Computed values

Within r2SCAN, CaAgMgSi2 in I-4m2 is found to have a D$_{calc}$ of 3.827 g/cc, a mean NN distance of 2.630 Å, a unit cell dimension a of 4.234 Å, a c-axis lattice parameter of 11.05 Å and an avg. NN distance at the Mg site (4 neighbors) of 2.659 Å. triclinic Au$_5$Sn in #2 was studied in PBEsol, where its D$_{calc}$ equals 17.02 g/cc, its mean NN distance equals 2.901 Å and its average distance from Sn to its 12 nearest neighbors equals 2.950 Å. Experiment gives Au5Sn (ζ', hcp, R32) a density of 17.08 g/cm³. Within r2SCAN, orthorhombic TiMoNi in #69 is found to have a D$_{calc}$ of 7.907 g/cc, a mean NN distance of 2.471 Å, a unit cell dimension a of 4.767 Å, a b-axis length of 8.259 Å, a c-axis lattice parameter of 8.640 Å and an avg. NN distance at the Mo site (15 neighbors) of 2.902 Å. Within r2SCAN, VW2 in I4/mmm is found to have a D$_{calc}$ of 15.52 g/cc, a mean NN distance of 2.676 Å, a unit cell dimension a of 3.106 Å, a c-axis lattice parameter of 9.286 Å and an avg. NN distance at the W site (8 neighbors) of 2.692 Å. tetragonal Ru$_5$Ni in #123 was studied in r2SCAN, where its D$_{calc}$ equals 11.93 g/cc, its mean NN distance equals 2.618 Å, its unit cell dimension a equals 2.660 Å, its c-axis lattice parameter equals 11.10 Å and its avg. NN distance at the Ru site (12 neighbors) equals 2.653 Å. Within r2SCAN, hexagonal vanadium phosphide in #187 is found to have a D$_{calc}$ of 5.134 g/cc, a mean NN distance of 2.390 Å, a unit cell dimension a of 3.122 Å, a c-axis lattice parameter of 3.139 Å and a minimum pair distance r$_{min}$ around V sites of 2.390 Å. Experimentally, VP (P63/mmc) has a density of 4.993 g/cm³ (X-ray). cubic Au$_3$NbSe$_4$ in #215 was studied in r2SCAN, where its D$_{calc}$ equals 7.454 g/cc, its mean NN distance equals 2.539 Å, its unit cell dimension a equals 6.061 Å and its avg. NN distance at the Nb site (4 neighbors) equals 2.509 Å. orthorhombic Mg$_5$STe$_4$ in #44 was studied in r2SCAN, where its D$_{calc}$ equals 3.532 g/cc, its mean NN distance equals 2.665 Å, its unit cell dimension a equals 4.453 Å, its b-axis length equals 22.42 Å, its c-axis lattice parameter equals 6.254 Å and its avg. NN distance at the Mg site (4 neighbors) equals 2.733 Å. Cd2Sn2S3Se in R3m was studied in PBEsol, where its D$_{calc}$ equals 5.941 g/cc, its mean NN distance equals 2.782 Å, its unit cell dimension a equals 3.989 Å, its c-axis lattice parameter equals 38.79 Å and its avg. NN distance at the Cd site (6 neighbors) equals 2.756 Å. Within r2SCAN, orthorhombic La$_2$Au in #71 is found to have a D$_{calc}$ of 8.062 g/cc, a mean NN distance of 3.091 Å, a unit cell dimension a of 4.780 Å, a b-axis length of 5.638 Å, a c-axis lattice parameter of 7.258 Å and an avg. NN distance at the Au site (6 neighbors) of 3.153 Å. Within r2SCAN, monoclinic LaAlSe$_2$ in #4 is found to have a D$_{calc}$ of 5.335 g/cc, a mean NN distance of 2.637 Å, a unit cell dimension a of 4.288 Å, a b-axis length of 6.774 Å, a c-axis lattice parameter of 7.222 Å and an angle β between the conventional lattice vectors a and c of 106.1 degrees. ScGaCO in P63mc was studied in r2SCAN, where its D$_{calc}$ equals 4.932 g/cc, its mean NN distance equals 2.013 Å, its unit cell dimension a equals 3.285 Å, its c-axis lattice parameter equals 10.28 Å and its avg. NN distance at the Ga site (4 neighbors) equals 2.015 Å.